crystal & space group & system & functional & remark & biaxial strain sensitivity of the activation energy for migration, (110) plane, tension positive, signed minimum over orientations [meV/%] & biaxial strain sensitivity of the activation energy for migration, (110) plane, tension positive, signed maximum over orientations [meV/%] & strain derivative of the migration barrier for uniaxial stress along [100] (tensile strain positive) [meV/%] \\
\hline
niobium metal (Nb) & Im-3m & V$_{\mathrm{Nb}}$-mediated Ge$_{\mathrm{Nb}}$ diffusion, path: the lowest for long-range travel & DFT (PBEsol) & this method makes the host too soft in shear; an unconfirmed saddle; this method missed its lab check & -30 & 9 & -7 \\